When Mo substituting for Al at the Σ5 (310)[001] symmetric tilt grain boundary in CsCl-type IrAl (one solute atom per 0.85 nm²) is calculated with RPBE (remark: not checked against measurements), the Rice-Wang change in the work of separation per solute atom (negative if embrittling) (solute left where the cleavage finds it) is 0.87 eV.
When Mo at the coincidence interface of Cu(111) with bcc Ta(110) (one impurity atom per 0.78 nm², near-coincidence match of 14:10 surface cells, in-plane rotation 10.2°, misfit accommodated by straining the tantalum 3.1% and -2.7%) is calculated with DFT-PBEsol (remark: the same calculation in r2SCAN missed its lab check; an idealized interface, with no sites tried inside the Ta; the conductor would break within itself first), the Rice-Wang change in the work of separation per solute atom (negative if embrittling) (solute on the Ta fracture surface) is 0.80 eV.
When Fe at the Σ3 (112)[1-10] symmetric tilt grain boundary in fcc Cu (one solute atom per 0.63 nm²) is calculated with DFT-PBEsol (remark: only its sign in r2SCAN was checked against measurements), the Rice-Wang change in the work of separation per solute atom (negative if embrittling) (solute at its most stable site on either fracture surface) is -0.02 eV.
We ran RPBE on Ni at the Σ17 (530)[001] symmetric tilt grain boundary in bcc Mo (one solute atom per 0.87 nm²) (remark: only its sign in r2SCAN was checked against measurements) and found that its Rice-Wang change in the work of separation per solute atom (negative if embrittling) (solute at its most stable site on either fracture surface) is -0.34 eV.
We ran RPBE on P at the coherent Ir(111)/Ru(0001) interface (one impurity atom per 0.77 nm², near-coincidence match of 1:1 surface cells, in-plane rotation 0°, misfit accommodated by straining the ruthenium 0.5% and 0.5%) (remark: the same calculation in r2SCAN missed its lab check; an idealized interface, with no sites tried inside the Ru; the conductor would break within itself first) and found that its Rice-Wang change in the work of separation per solute atom (negative if embrittling) (solute on the Ir fracture surface) is -3.25 eV.
When interstitial F at the coincidence interface of tetragonal MoSi2(110) with TiN(001) (Γ = 1/1.06 atoms/nm², 6:12 interface supercell, twisted by 1.7°, TiN lattice strained 2.7% and -3.8%) is calculated with RPBE (remark: the same calculation in r2SCAN missed its lab check; an idealized interface, with no sites tried inside the TiN), the Rice-Wang change in the work of separation per solute atom (negative if embrittling) (solute on the TiN fracture surface) is -3.04 eV.
We ran DFT (r2SCAN) on the Al_Ni substitutional defect at the (111) twin boundary in MnP-type NiSi (area per solute atom of 1.14 nm²) (remark: not checked against measurements; the cut leaves faces that lie above the crystal's plain ones) and found that its Rice-Wang change in the work of separation per solute atom (negative if embrittling) (solute at its most stable site on either fracture surface) is -1.05 eV, its change in the work of separation per area (solute at its most stable site on either fracture surface) is -0.15 J/m² and its free-surface segregation energy from a substitutional site in bulk NiSi (negative if bound) (solute at its most stable site on either fracture surface) is -2.38 eV.
We ran DFT (r2SCAN) on Cu at the Σ5 (001) twist grain boundary in fcc Al (one solute atom per 0.80 nm²) (remark: only its sign was checked against measurements) and found that its Rice-Wang change in the work of separation per solute atom (negative if embrittling) (solute left where the cleavage finds it) is 0.34 eV and its change in the work of separation per area (solute left where the cleavage finds it) is 0.07 J/m².